DFT results

bare Ru(0001), W atom (in Cl4W; bonded to 4 Cl, and to 3 Ru of the surface) of reacted WCl6 (split into Cl4W (on Ru) and 2 × Cl (on Ru)), coverage 0.99 per nm² by r2SCAN+rVV10 (remark: other products may be lower) => min. W-Cl bond distance 2.29 Å, max. W-Cl bond distance 2.45 Å, minimum W–Ru bond distance to the substrate 2.32 Å, d_max(W–Ru) to the surface 3.05 Å, vertical distance above the highest heavy atom of the adsorbate-free surface 2.1 Å